Calculated properties

compound, symmetry, system, theory, remark, result
low-cristobalite SiO2(101) (single-silanol coverage: 4.9 nm⁻²), -, "band of the Hf-N stretch of NH2 bonded to Hf and N (mixed with the skeletal bend at NH bonded to Hf and N; one mode per cell) at the reacting site after the step O-HfCl3* + N2H4 → O-HfCl2(NHNH2)* + HCl (earlier: HfCl4 binds at O-H and loses Cl as HCl), supercell cross-section 1.6 nm²", rev-vdW-DF2, "such values missed their lab check in r2SCAN+rVV10; the product may have lower forms; less sure, as it couples to atoms that were held", harmonic wavenumber 347 cm-1
diamond cubic Si, Fd-3m, "N on Si's site next to interstitial O, charge -1, C1 symmetry, local vibrational mode: the 3rd highest of 4", PBEsol at r²SCAN's lattice, -, "harmonic wavenumber (64-site cell, one k-point) 689 cm-1"
β-Si3N4(0001) with 6.0 NH2 and 6.0 NH per nm², -, "band of the rock of NH2 bonded to Si (the lower in wavenumber of 2 such; one mode per cell) at the reacting site after the step N-H* + HfCp(NMe2)3 → N-Hf(C5H5)(NMe2)2* + HNMe2, 1.5 nm² cell", rev-vdW-DF2, "such values missed their lab check in r2SCAN+rVV10; the product may have lower forms; less sure, as it couples to atoms that were held", harmonic wavenumber 838 cm-1
gaseous COBr⁺, -, "singlet, cation of: bromooxocarbon", ωB97X-D3(BJ), -, harmonic wavenumber (mode 1 of 4 in ascending order) 452 cm-1; harmonic wavenumber (mode 2 of 4 in ascending order) 452 cm-1; harmonic wavenumber (mode 3 of 4 in ascending order) 629 cm-1; harmonic wavenumber (mode 4 of 4 in ascending order) 2340 cm-1